DFT results

r2SCAN predicts that O-site F neighboring a F interstitial in InGaZnO4 (#10) (ordered-cation model, O site with local environment Ga×2, Zn×2, mean 1.99 Å, N↑ − N↓ equivalent to 1 μB at q = +1 and 0 μB at q = 0) (remark: one charge would lose its carrier to a band; such values missed their lab check) has an energy of the effective phonon mode at charge +1, 1D configuration coordinate for the +1/0 transition of 12 meV, a Franck–Condon shift dFC in charge state 0, from the geometry of charge state +1 of 0.38 eV, a Huang–Rhys factor in charge state 0, starting from the geometry of charge state +1 of 10, an energy of the effective phonon mode at charge 0, 1D configuration coordinate for the +1/0 transition of 19 meV and a full width at half maximum of the emission band at 0 K for electron capture at charge +1 of 0.35 eV.
r2SCAN predicts that Zr-site Ga in monoclinic ZrO2 (#14) (net spin moment: 2 μB for charge +1, 1 μB for charge 0, metastable defect configuration for charge +1) (remark: the same atoms are lower as another defect; one charge would lose its carrier to a band; such values missed their lab check) has an energy of the effective phonon mode at charge +1, 1D configuration coordinate for the +1/0 transition of 28 meV, a Franck–Condon shift dFC in charge state 0, from the geometry of charge state +1 of 0.74 eV, a Huang–Rhys factor in charge state 0, starting from the geometry of charge state +1 of 16, an energy of the effective phonon mode at charge 0, 1D configuration coordinate for the +1/0 transition of 37 meV and a full width at half maximum of the emission band at 0 K for electron capture at charge +1 of 0.44 eV.